Simulation summary

At the HSE level, germanium replacing platinum (Ge_Pt) in Cu3Au-type Pt₃Sn (1 in 24) shows an electronic DOS in a window of about ±0.4 eV centered on the Fermi energy of 0.296 states/eV per atom. At the GGA-PBEsol level, aluminum replacing gallium (Al_Ga) in Ti₄GaSn (space group P6̄m2, no. 187) (1 in 6) shows an electronic DOS in a window of about ±0.4 eV centered on the Fermi energy of 1.007 states/eV per atom. At the r²SCAN level, lutetium replacing niobium (Lu_Nb) in A15 triniobium aluminide (8.33% Lu) shows an electronic DOS in a window of about ±0.4 eV centered on the Fermi energy of 1.099 states/eV per atom. At the GGA-PBEsol level, neutral interstitial helium (Heᵢ) in Y₃NiZn₂Al₃ (space group P6̄2m, no. 189) (27-atom cell) shows an electronic DOS in a window of about ±0.4 eV centered on the Fermi energy of 0.609 states/eV per atom. At the GGA-PBEsol level, a neutral cobalt-on-iron antisite defect (Co_Fe) in Mn₂Fe₂Co (space group I4/mmm, no. 139) (25-atom cell) shows an electronic DOS in a window of about ±0.4 eV centered on the Fermi energy of 1.235 states/eV per atom, a spin polarisation of the electronic states near the Fermi level of 12.73 %, a total magnetic moment per cell of 42.95 Bohr magnetons and a largest local magnetic moment (spin contribution) of 2.541 Bohr magnetons. According to vdW-DF2, a neutral indium vacancy defect (v_In) in ordered In₀.₅Ga₀.₅P₀.₂₅Sb₀.₇₅ (space group R3̄m, no. 166) (32-atom cell) has an electronic DOS in a window of about ±0.4 eV centered on the Fermi energy of 0.532 states/eV per atom. At the LDA level, germanium replacing gallium (Ge_Ga) in NiGaF₆ (space group R3̄, no. 148) (1 in 4) shows an electronic DOS in a window of about ±0.4 eV centered on the Fermi energy of 0.417 states/eV per atom, a spin polarisation of the electronic states near the Fermi level of -8.52 %, a total magnetic moment per cell of 5.714 Bohr magnetons and a largest local magnetic moment (spin contribution) of 1.781 Bohr magnetons. At the r²SCAN level, chlorine replacing selenium (Cl_Se) (site 1 of 2) in LaIr₄Se₈ (space group R3̄m, no. 166) (1 in 16) shows an electronic DOS in a window of about ±0.4 eV centered on the Fermi energy of 0.268 states/eV per atom.